DFT results

Formula, System, Theory, Remark, Cu 2p3/2 core-level binding energy relative to EF (calibrated against one experimental peak) [eV], Cu 2p3/2 chemical shift referenced to the substrate's own Cu 2p3/2 line [eV]
pristine Cu(111), "surface Cu atom (bonded to 9 Cu, and to Mo of the adsorbate; 0.1 Å below the adsorbate-free surface's top heavy atom; one of 2 alike) beside the adsorbed product of the step MoCl3* → MoCl2* + Cl* (earlier: MoCl5 dissociates at its bond to Cl, then the fragment gives Cl to the face), surface concentration Γ = 1.14 nm⁻²", RPBE ΔSCF on r2SCAN+rVV10 geometries, "its lab check passed, but had no case like this; the product may have lower forms", 932.84, 0.03